DFT-PBE run on RbCaInP2 (P-4m2), (001) biaxial strain, ε = -1.2% finished: strain energy per atom = 1.937 meV atom⁻¹, direction-averaged in-plane stress σip (positive for tension) = -0.743 GPa
DFT-r2SCAN run on NbNiAl2 (I-4m2), (001) biaxial strain, ε = +3% finished: electronic density of states near the Fermi level (within about 0.2 eV) = 0.823 states/eV per atom, strain energy per atom = 16.04 meV atom⁻¹, direction-averaged in-plane stress σip (positive for tension) = 5.636 GPa
DFT-PBEsol run on GeSi2O6 (C2), +2.4% uniaxial strain along [100] finished: strain energy per atom = 1.293 meV atom⁻¹, σ_uniaxial (tensile > 0) = 1.406 GPa
DFT-PBE run on TiV3O8 (Pmm2) finished: largest single-site spin moment (m_max) = 0.816 Bohr magnetons